Simulation summary

crystal & symmetry & case & method & calculated band-gap energy [eV] \\
\hline
hexagonal Sc4GaC2Sb & P-6m2, No. 187 & (11-20) face, 8.3 Å thick & DFT-r2SCAN & 0.00 \\